With r²SCAN with the gap of HSE06, with independent particles, we obtain for Pt4SeS3 in P-42m an optical constant k of the film at 193 nm of 1.38 and a Re(ñ) of the film at 193 nm of 2.24.
Calculations on SrOs2B2 in Fddd with r²SCAN, with independent particles yield an optical constant k of the film at 193 nm of 1.72, a Re(ñ) of the film at 193 nm of 1.96 and a layer thickness d (OD = 3, λ = 193 nm) of 61 nm.
With r²SCAN with the gap of HSE06, with independent particles, we obtain for ZnHfO3 in R-3c an optical constant k of the film at 193 nm of 0.19 and a Re(ñ) of the film at 193 nm of 2.67.
With r²SCAN, with independent particles, we obtain for La7Mg2N8 in R-3m an optical constant k of the film at 193 nm of 1.32 and a Re(ñ) of the film at 193 nm of 2.32.
Calculations on WFe2B3 in Cmcm with r²SCAN, with independent particles yield an optical constant k of the film at 193 nm of 2.06, a Re(ñ) of the film at 193 nm of 2.24 and a layer thickness d (OD = 3, λ = 193 nm) of 51 nm.
Calculations on Ge4SiO4TeSe5 in P-4 with r²SCAN with the gap of HSE06, with independent particles yield an optical constant k of the film at 193 nm of 1.17 and a Re(ñ) of the film at 193 nm of 2.25.
With r²SCAN with the gap of HSE06, with independent particles, we obtain for Pb2ScSbO6 in R3 an optical constant k of the film at 193 nm of 1.23 and a Re(ñ) of the film at 193 nm of 2.09.
With r²SCAN with the gap of HSE06, with independent particles, we obtain for pyrite-type SiN2 an optical constant k of the film at 193 nm of 0.00 and a Re(ñ) of the film at 193 nm of 2.58.
Calculations on CuRu3O12 in R3c with r²SCAN+U with the gap of HSE06, with independent particles yield an optical constant k of the film at 193 nm of 1.07 and a Re(ñ) of the film at 193 nm of 1.44.
Calculations on D022 TaNi3 in I4/mmm with r²SCAN, with independent particles yield an optical constant k of the film at 193 nm of 2.39 and a Re(ñ) of the film at 193 nm of 1.11.
Calculations on YIrH6 in R-3m with r²SCAN with the gap of HSE06, with independent particles yield an optical constant k of the film at 193 nm of 1.75 and a Re(ñ) of the film at 193 nm of 2.10.
Calculations on AgCu2TaS4 in P-42m with r²SCAN+rVV10 with the gap of HSE06, with independent particles yield an optical constant k of the film at 193 nm of 0.84 and a Re(ñ) of the film at 193 nm of 1.98.